DFT results

RPBE gives Cu substituting for Al at the coincidence interface of RuAl(110) with Ta-terminated WC-type TaN(0001) (one solute atom per 1.51 nm², matched at 6:10 surface cells, rotated by 24.7°, TaN strained by 1.6% and -0.5%) (remark: not checked against measurements; an idealized interface, with no sites tried inside the TaN) a solute binding energy at the most stable site relative to a substitutional site in bulk RuAl, negative if bound of -0.47 eV.
GGA-PBEsol gives Ti occupying a Ru site at the coincidence-site-lattice Σ7 (321)[-111] symmetric tilt boundary in CsCl-type RuAl (one solute atom per 1.00 nm²) (remark: not checked against measurements) a solute binding energy at the most stable site relative to a substitutional site in bulk RuAl, negative if bound of -0.67 eV.
r²SCAN gives Co substituting for Al at the coincidence interface of RuAl(110) with O-terminated α-quartz SiO2(0001) (substituting for Al 0.6 Å from the interface plane, one solute atom per 1.26 nm², matched at 10:6 surface cells, rotated by 0°, SiO2 strained by 1.1% and -1%) (remark: not checked against measurements; an idealized interface, with no sites tried inside the SiO2; the partner has distorted; the host has moments that may be an artifact; the interface was relaxed in a higher electronic state) a segregation energy from substitutional solution in the RuAl bulk (negative when the solute is bound) of -0.03 eV.
r²SCAN gives P substituting for Ru at the RuAl(110)/Ti-terminated TiN(111) coincidence interface (substituting for Ru 0.8 Å from the interface plane, one solute atom per 1.64 nm², matched at 13:21 surface cells, rotated by 11.3°, TiN strained by 1.7% and -1.2%) (remark: not checked against measurements; an idealized interface, with no sites tried inside the TiN; a lower, rearranged form isn't counted) a segregation energy from substitutional solution in the RuAl bulk (negative when the solute is bound) of -0.45 eV.
r²SCAN gives an atom of phosphorus replacing ruthenium at the coincidence interface joining the (110) face of RuAl to the (0001) face of titanium (substituting on the most compressed Ru site, one solute atom per 1.26 nm², matched at 10:18 surface cells, rotated by 5.3°, Ti strained by -2.2% and -4.2%) (remark: not checked against measurements; an idealized interface, with no sites tried inside the Ti) a segregation energy from substitutional solution in the RuAl bulk (negative when the solute is bound) of -0.06 eV.